{"formula": "Zr2CrAl3", "sg": "P63/mmc, No. 194", "xc": "r2SCAN meta-GGA", "bulk modulus [GPa]": 116}
{"formula": "MgZnSeS", "sg": "P3m1", "xc": "r2SCAN meta-GGA", "average Bader charge of Mg [e]": 1.65, "average Bader charge of Zn [e]": 0.96, "average Bader charge of Se [e]": -1.45, "average Bader charge of S [e]": -1.16}